First-principles data

1. LaNiSi (I41md): r2SCAN meta-GGA volume per atom 20 Å³/atom
2. Fe₉O₁₀ (P-1): r2SCAN+U+rVV10 incompressibility 170 GPa